DFT results

## Ge3Si13 (Cm), +0.8% biaxial strain in the (001) plane
DFT-PBE results
directional harmonic mean hole mass ⟨1/mh*⟩⁻¹: 0.190 m0
strain energy: 1.449 meV atom⁻¹
⟨σ∥⟩ (tension positive): 1.376 GPa

## In7AlP6As2 (Pm)
DFT (LDA) results
directional harmonic mean hole mass ⟨1/mh*⟩⁻¹: 0.116 m0

## LaScAl2O6 (P4/mmm), under an applied pressure of 20 GPa
DFT-PBE results
directional harmonic mean hole mass ⟨1/mh*⟩⁻¹: 0.825 m0

## MgIn2HfO6 (P-3m1), uniaxially strained by +2.25% along [11-20], zero transverse strain
r2SCAN+D3(BJ)-ATM results
remark: doubtful
directional harmonic mean hole mass ⟨1/mh*⟩⁻¹: 2.069 m0

## Cu2LiScF6 (Fm-3m), at 6 GPa
DFT-r2SCAN results
remark: doubtful
directional harmonic mean hole mass ⟨1/mh*⟩⁻¹: 6.361 m0

## Pb4SSeTe2, freestanding sheet
DFT-r2SCAN results
remark: doubtful
directional harmonic mean hole mass ⟨1/mh*⟩⁻¹: 0.176 m0

## Ge3Si3N8 (Imm2), +2.25% biaxial strain in the (100) plane
DFT-r2SCAN results
directional harmonic mean hole mass ⟨1/mh*⟩⁻¹: 0.771 m0
strain energy: 18.32 meV atom⁻¹
⟨σ∥⟩ (tension positive): 14.30 GPa

## ordered W0.25Mo0.75S2 (Pmm2)
DFT (LDA) results
directional harmonic mean hole mass ⟨1/mh*⟩⁻¹: 0.702 m0

## LaBiAl2O6 (R32), [1-100]–[0001] shear strain: +2.25%
WC results
remark: doubtful: the cells may differ in a second way, such as a distortion that only some of them made, so their differences needn't come from the stated change
directional harmonic mean hole mass ⟨1/mh*⟩⁻¹: 1.287 m0
strain energy: 1.337 meV atom⁻¹
shear stress: 2.082 GPa

## BaSrScTaO6 (P4/nmm)
DFT-PBEsol results
remark: doubtful
directional harmonic mean hole mass ⟨1/mh*⟩⁻¹: 1.251 m0

## Cd3ZnTe2Se2 (Amm2), -3.6% uniaxial strain along [001]
vdW-DF-cx results
directional harmonic mean hole mass ⟨1/mh*⟩⁻¹: 0.168 m0
strain energy: 2.397 meV atom⁻¹
uniaxial tensile stress (negative in compression): -0.685 GPa

## ScInO3 (R32), +1% biaxial strain in the (0001) plane
revPBE results
directional harmonic mean hole mass ⟨1/mh*⟩⁻¹: 1.484 m0

## ordered W0.5Mo0.5Se2 (P-6m2), -1% equibiaxial strain in (0001)
GFN1-xTB (tight binding) results
directional harmonic mean hole mass ⟨1/mh*⟩⁻¹: 0.736 m0
strain energy: 2.166 meV atom⁻¹
⟨σ∥⟩ (tension positive): -1.824 GPa

## Ga2PAs (Cm)
DFT-PBEsol results
directional harmonic mean hole mass ⟨1/mh*⟩⁻¹: 0.171 m0

## ordered Sn0.5Ge2.5N4 (Pm), -1.2% equibiaxial strain in (001)
DFT-PBEsol results
remark: doubtful
directional harmonic mean hole mass ⟨1/mh*⟩⁻¹: 2.992 m0

## Ca2MgH4Bi2O10 (P-1)
DFT (LDA) results
remark: doubtful
directional harmonic mean hole mass ⟨1/mh*⟩⁻¹: 3.590 m0

## HfZr4O10 (R-3m), at 5 GPa
DFT-PBEsol results
directional harmonic mean hole mass ⟨1/mh*⟩⁻¹: 0.710 m0

## LaLuTaNbO8 (P2)
DFT-r2SCAN results
directional harmonic mean hole mass ⟨1/mh*⟩⁻¹: 1.996 m0

## InGa4AlN6 (P3m1)
DFT-PBE results
directional harmonic mean hole mass ⟨1/mh*⟩⁻¹: 0.574 m0

## La2ScAlO6 (P4/mmm)
DFT-PBE results
directional harmonic mean hole mass ⟨1/mh*⟩⁻¹: 0.768 m0

## GaAl3PAs3 (Cm), +1.6% uniaxial strain along [010]
WC results
directional harmonic mean hole mass ⟨1/mh*⟩⁻¹: 0.220 m0
strain energy: 1.917 meV atom⁻¹
uniaxial tensile stress (negative in compression): 1.717 GPa

## PbMg3S4 (R3m)
BLYP results
remark: doubtful
directional harmonic mean hole mass ⟨1/mh*⟩⁻¹: 2.369 m0

## OsSb2 (Pnnm), -1% uniaxial strain along [100]
DFT-PBEsol results
directional harmonic mean hole mass ⟨1/mh*⟩⁻¹: 0.408 m0
strain energy: 1.420 meV atom⁻¹
uniaxial tensile stress (negative in compression): -2.128 GPa

## LaYO3 (P-3m1), -1.6% biaxial strain in the (0001) plane
DFT (LDA) results
directional harmonic mean hole mass ⟨1/mh*⟩⁻¹: 6.223 m0
strain energy: 6.347 meV atom⁻¹
⟨σ∥⟩ (tension positive): -4.623 GPa

## Ga3AlN4 (Pm), -3% biaxial strain in the (001) plane
revTPSS results
directional harmonic mean hole mass ⟨1/mh*⟩⁻¹: 0.520 m0

## CsMgF3 (Pm-3m)
WC results
directional harmonic mean hole mass ⟨1/mh*⟩⁻¹: 1.256 m0

## ZrSiO4 (P2_1)
DFT-PBEsol results
directional harmonic mean hole mass ⟨1/mh*⟩⁻¹: 1.688 m0

## YGe2NbO8 (I-4)
DFT (LDA) results
remark: doubtful
directional harmonic mean hole mass ⟨1/mh*⟩⁻¹: 1.546 m0

## ordered GeS0.5Se1.5 (C2)
DFT-r2SCAN results
remark: doubtful
directional harmonic mean hole mass ⟨1/mh*⟩⁻¹: 0.568 m0

## HfZr3O8 (Pmm2), -3% biaxial strain in the (001) plane
DFT-PBEsol results
directional harmonic mean hole mass ⟨1/mh*⟩⁻¹: 1.091 m0
strain energy: 38.64 meV atom⁻¹
⟨σ∥⟩ (tension positive): -19.07 GPa

## CuCoTiO4 (Imma)
vdW-DF-C09 results
remark: doubtful
directional harmonic mean hole mass ⟨1/mh*⟩⁻¹: 4.648 m0

## GaAlAsSb (Cm)
DFT-r2SCAN results
directional harmonic mean hole mass ⟨1/mh*⟩⁻¹: 0.213 m0